Calculated properties

| crystal | case | theory | remark | result |
|---|---|---|---|---|
| free-standing (-111) slab of monoclinic (P21/c) HfO$_{2}$ with 6 cation layers | H$_{2}$O coverage of 2 per face, 2 Al in place of Hf and 1 missing O per 44 Å² cell, dopants in the second cation plane from the surface | one-shot HSE06 on r2SCAN+rVV10 orbitals and geometries | not checked against measurements | solution energy (taking up corundum and giving off monoclinic HfO2) 1.115 eV per Al |
| t-ZrO$_{2}$ (101) slab in vacuum (P42/nmc, 6 cation layers) | indexed on a 3.6 × 3.6 × 5.2 Å cell, clean, co-doped with 1 Al for Zr and 1 F for O per 45 Å² cell in the outermost cation layer | PBEsol on r2SCAN+rVV10 geometries | not checked against measurements | solution energy (taking up corundum and HF and giving off monoclinic ZrO2 and H2O) -0.728 eV per Al; change on doping in the vacuum-level step (face near the dopants minus far face) 0.10 eV |